Calculated properties

MACE-MPA-0 (machine-learned potential) gives CdMn3Se4 [P3m1] a formation energy of -0.47 eV/atom.